Calculated properties

r2SCAN predicts that the Y-O pair (Y_Al–O_N) in aluminium nitride (AlN) (charge +1) has a mean QTAIM charge q(Al) of 3 atoms 2.4 Å from the centre of the defect of 2.40 e, a q_Bader(N) for one atom 2.7 Å from the defect center of -2.28 e, a net Bader charge of one nitrogen atom located 2.8 Å from the center of the defect, for the lower-valued of 2 kinds of site there of -2.39 e, an average Bader charge of 2 N atoms 2.8 Å from the defect center (higher-valued of 2 types at that distance) of -2.26 e, a mean QTAIM charge q(N) of 2 atoms 3.1 Å from the centre of the defect of -2.40 e and a mean QTAIM charge q(N) of 2 atoms 3.2 Å from the centre of the defect of -2.40 e.
TASK on r2SCAN geometries gives wz-CdSe (P6_3mc) with I substituting on 6.25% of the Se sites, 1.1×10²¹ cm⁻³ (periodic array of neutral dopants, at the undoped r2SCAN+rVV10 lattice, no spin-orbit coupling) (remark: not checked against measurements) an EF − EC (rigid-band approximation, undoped host at the same electron concentration) of 1.351 eV and a DOS at the Fermi level in the rigid-band approximation (undoped host, same electron density) of 2.2e+21 per eV per cm³.